First-principles data

GGA-PBEsol predicts that ordered Sn<sub>0.5</sub>Si<sub>0.5</sub>C<sub>4</sub> (space group Cm) has a calculated band gap of 0.0 eV.
rSCAN gives ReMoWO9 (space group P3m1) a calculated band gap of 0.0 eV.
GW (G0W0@PBE) predicts that ordered PbZr<sub>0.5</sub>Hf<sub>0.5</sub>O<sub>3</sub> (space group R3m) has a calculated band gap of 3.5 eV.
revPBE predicts that CoNiGeSi (space group P21) (+1% biaxial strain in the (001) plane) has a calculated band gap of 0.0 eV.
HSE06@PBE gives a sheet of W3MoS8 (+1% uniaxial strain in its plane, at right angles to a shortest lattice vector) a calculated band gap of 2.3 eV.
r²SCAN gives ScTaO<sub>4</sub> (scandium tantalate) (space group Cmc2<sub>1</sub>) (pressure: 3 GPa) a calculated band gap of 4.2 eV.
GGA-PBE predicts that ordered Sr<sub>0.5</sub>Ca<sub>0.5</sub>VO<sub>3</sub> (space group P4/mmm) has a calculated band gap of 0.0 eV.
HSE06@PBE gives ordered Hf<sub>0.5</sub>Zr<sub>0.5</sub>O<sub>2</sub> (space group Cmmm) (+4.5% shear, axes [100] and [010]) a calculated band gap of 5.6 eV.